Computed values

r2SCAN+rVV10 predicts that C10H10Fe2O6Se2Sn in P-1 has an iron 3d occupation number per atom of 6.9, an occupied Fe 3d band centre relative to the VBM of -1.77 eV, a tin 5s occupation number per atom of 1.0, an occupied Sn 5s band centre relative to the VBM of -6.86 eV, a tin 5p occupation number per atom of 1.7 and an occupied Sn 5p band centre relative to the VBM of -2.52 eV.
r²SCAN gives Pa2NiLiS5 in Cmc21 a net magnetic moment μ of 0.1 μ_B/atom.
r2SCAN+rVV10 gives InBaP in P3m1 an electron band mass of 0.78 m0.
r2SCAN+U gives IrNiCa2O6 in P21/c an elastic constant C46 of 1.7 GPa.
r2SCAN+rVV10 gives TlMo3Te3 in P63/m a 400–700 nm absorption cross section per volume of a sphere in water in the small-particle limit of 6.9 μm²/μm³ and a 700–1350 nm absorption cross section per volume of a sphere in water in the small-particle limit of 1.3 μm²/μm³.
r2SCAN+U gives KNp2Cl8 in P-1 a net magnetic moment μ of 0.6 μ_B/atom.
r²SCAN predicts that Rb3PuV2O8 in P-3m1 has an effective mass of electrons in the (001) plane of 2.9 m0 and an electron effective mass along c of 9.9 m0.
r²SCAN gives Bi3O10P2 in P-1 an effective mass of electrons at an angle of 10° to [101] of 4.1 m0, an effective mass of electrons (22° from the normal to the a–c plane) of 5.8 m0 and an effective mass of electrons at an angle of 11° to [1−1−1] of 26 m0.
r²SCAN predicts that WMgEu2O6 in I4/m has an E_above_hull of 5 meV/atom, a cohesive energy Ec of 6.11 eV atom⁻¹, a volumetric mass density of 8.30 g/cm³ and a heat of formation with spin-orbit effects included of -2.998 eV atom⁻¹.
r²SCAN gives In6Ag2Sr in P4/mmm a reflectance (λ = 450 nm) of 81 %, a reflectance (λ = 550 nm) of 82 %, a reflectance (λ = 633 nm) of 82 % and a reflectance (λ = 650 nm) of 82 %.
r2SCAN+U gives FeAg2TeO6 in R-3 a net magnetic moment μ of 0.6 μ_B/atom.
r²SCAN gives Zn4Rh3Mg in P4/mmm a width of the hyperbolic region of 0.00 eV and an average interband dielectric loss factor ε″ over the 800–2500 nm band of 27.
r²SCAN predicts that PuPbNa2F8 in Pmmm has an E_above_hull of 30 meV/atom, a cohesive energy Ec of 4.55 eV atom⁻¹, a volumetric mass density of 6.10 g/cm³ and a heat of formation with spin-orbit effects included of -3.247 eV atom⁻¹.
r²SCAN predicts that La2B3Cl in P-6m2 has a formation energy from the elements of -1.1 eV atom⁻¹.
HSE06 predicts that KCe2CuS5 in I4/mcm has a computed bandgap of 0.9 eV.
r²SCAN gives AlZn3Ni4 in P4/mmm a ρ × λ (worst axis) of 12.3 ×10⁻¹⁶ Ω m².
r²SCAN predicts that IrScSi2 in Pnma has a volume per atom of 15 Å³/atom.
r²SCAN predicts that InAu7Ba2 in P-4m2 has a Drude plasma frequency of 4.16 eV, a r.m.s. Fermi speed of 6.57 ×10⁵ m/s, a resistivity–mean free path product (ρλ) of 19.5 ×10⁻¹⁶ Ω m², a lowest free-carrier plasma energy of 3.83 eV, a highest plasma frequency ωp in any direction of 4.32 eV and a ρλ along the most favorable axis of 18.3 ×10⁻¹⁶ Ω m².
r²SCAN predicts that CoCa2 in I4/mmm has a ρ × λ (worst axis) of 154 ×10⁻¹⁶ Ω m².
r²SCAN predicts that Al3Cu2Fe2 in Cmmm has a partial DOS of Fe 3d states at EF per eV and Fe atom of 0.49, a partial DOS of Cu 3d states at EF per eV and Cu atom of 0.059 and a partial DOS of Al 3p states at EF per eV and Al atom of 0.17.
r2SCAN+U gives FeCo3MgO8 in C2/m an elastic constant C46 of -5.4 GPa.
r²SCAN gives Pt3NiCa2Ge4 in P-4m2 a lightness (L*) of 81, an a* value of 3, a CIELAB b* of 10 and a C* (CIELAB color) of 10.
r²SCAN gives CuRa2O3 in Immm a magnetic transition temperature from mean-field theory (MFT) of 396 K, a paramagnetic Curie–Weiss temperature of -284 K, a magnon bandwidth of 492 meV and a maximum magnon velocity of 310 km s⁻¹.
HSE06 gives Be2HgSrF8 in C2/m a computed smallest valence-to-conduction band separation at the same k-point of 5.87 eV, a computed band gap in the presence of spin-orbit coupling of 5.48 eV and a computed min. direct gap (incl. SOC) of 5.72 eV.
r²SCAN predicts that HfNb3P6O24 in R3 has an average QTAIM atomic volume of Hf of 9.8 Å3, an average QTAIM atomic volume of Nb of 9.3 Å3, an average QTAIM atomic volume of P of 2.8 Å3 and an average QTAIM atomic volume of O of 16.6 Å3.
r2SCAN+rVV10 predicts that Tl3NpBr7 in Cm has a hole mass 6° off the ab-plane normal of 1.5 m0, a hole band mass in a direction inclined at 6° to [100] of 1.7 m0 and a hole effective mass along [010] of 9.6 m0.
r2SCAN+U gives MnZnLi2Cl6 in R3 a net magnetic moment μ of 0.0 μ_B/atom.
r2SCAN+U gives ScPuO5 in C2/c a formation energy from the elements of -2.8 eV atom⁻¹.
r2SCAN+U predicts that CuK2P2O7 in P-421m has an E_above_hull of 0.0 meV/atom and a volumetric mass density of 2.94 g/cm³.
r²SCAN predicts that ThLi2K2S4 in C2/m has an energy offset between the first and second valence bands of 0.03 eV.
r²SCAN predicts that BaLaB2O6 in C2/c has an elastic constant C44 of 8.6 GPa, an elastic constant C55 of 22.0 GPa, an elastic constant C66 of 35.6 GPa, an elastic constant C15 of -5.0 GPa, an elastic constant C25 of -3.4 GPa and an elastic constant C35 of 7.6 GPa.
r²SCAN predicts that Y2SmLi3Se6 in C2/m has an energy offset between the first and second valence bands of 0.07 eV.